Calculations on trigonal intermetallic Ru5Rh3Co4 (P3m1, No. 156) with WC yield an electronic density of states near the Fermi level (within about 0.4 eV) of 1.086 states/eV per atom, a spin polarization near the Fermi level of -8.82 % and a maximum local spin moment of 1.688 μB. Calculations on Ta on the Sc site in full-Heusler ScNi2In (1/8 substitution) with r2SCAN yield an electronic density of states near the Fermi level (within about 0.4 eV) of 0.645 states/eV per atom. Calculations on a neutral Sn interstitial in monoclinic C1 Ge5 Sn2 (Pm, No. 6) (32 atoms/cell) with vdW-DF2 yield an electronic density of states near the Fermi level (within about 0.4 eV) of 0.230 states/eV per atom. With PBEsol, we obtain for Hf on the Nb site (site 1 of 4) in monoclinic intermetallic Ta2Nb7 (C2/m, No. 12) (1/28 substitution) an electronic density of states near the Fermi level (within about 0.4 eV) of 1.362 states/eV per atom. Calculations on neutral antisite Al on the Fe sublattice in tetragonal FeAl2B2 (iron aluminum boride) (P4/mbm, No. 127) (40 atoms/cell) with PBEsol yield an electronic density of states near the Fermi level (within about 0.4 eV) of 0.346 states/eV per atom, a spin polarization near the Fermi level of -1.31 %, a net spin magnetization integrated over the cell of 2.808 μB and a maximum local spin moment of 0.571 μB. Calculations on trigonal Pt3 S2 Se8 Sn2 (P3m1, No. 156) with r²SCAN+D3(BJ) yield an electronic density of states near the Fermi level (within about 0.4 eV) of 0.114 states/eV per atom. With MS0, we obtain for Co2Zr3Si4 (C2/m) an electronic density of states near the Fermi level (within about 0.4 eV) of 0.558 states/eV per atom. Calculations on neutral antisite Ru on the W sublattice in tetragonal W2RuB2 (tungsten ruthenium boride) (P4/mbm, No. 127) (30 atoms/cell) with LAK yield an electronic density of states near the Fermi level (within about 0.4 eV) of 0.470 states/eV per atom. Calculations on a neutral vacant Sr site in orthorhombic intermetallic Sr2Pt4Ga3Bi (C222, No. 21) (30 atoms/cell) with MS-PBEl yield an electronic density of states near the Fermi level (within about 0.4 eV) of 0.455 states/eV per atom. With r2SCAN, we obtain for neutral antisite N on the C sublattice in rhombohedral C1 Cr1 N1 Nb1 (R3m, No. 160) (28 atoms/cell) an electronic density of states near the Fermi level (within about 0.4 eV) of 0.241 states/eV per atom, a spin polarization near the Fermi level of -39.08 %, a net spin magnetization integrated over the cell of 13.26 μB and a maximum local spin moment of 2.307 μB. With LDA, we obtain for a neutral vacant Y site (next to 2 Al and 6 Zn) in orthorhombic intermetallic Y4Zn3Al (Pmmm, No. 47) (32 atoms/cell) an electronic density of states near the Fermi level (within about 0.4 eV) of 0.840 states/eV per atom. With HSE06, we obtain for Sc2PdPt8Bi (I4/mmm) (far pair) an electronic density of states near the Fermi level (within about 0.4 eV) of 0.400 states/eV per atom. Calculations on a neutral vacant Sn site in monoclinic intermetallic AgSn4 (C2/m, No. 12) (30 atoms/cell) with PBEsol yield an electronic density of states near the Fermi level (within about 0.4 eV) of 0.453 states/eV per atom. With r2SCAN, we obtain for P substituting for N (site 7 of 7) in V2W6CN7 (P3m1) (14.3% P) an electronic density of states near the Fermi level (within about 0.4 eV) of 0.427 states/eV per atom. Calculations on tetragonal NiCo2Se4 (nickel cobalt selenide) (I41/amd, No. 141) with LDA yield an electronic density of states near the Fermi level (within about 0.4 eV) of 0.569 states/eV per atom. Calculations on a neutral vacant Sc site in orthorhombic intermetallic Sc2Ru3In (Cmmm, No. 65) (24 atoms/cell) with r²SCAN+D3(BJ)+SOC yield an electronic density of states near the Fermi level (within about 0.4 eV) of 0.750 states/eV per atom.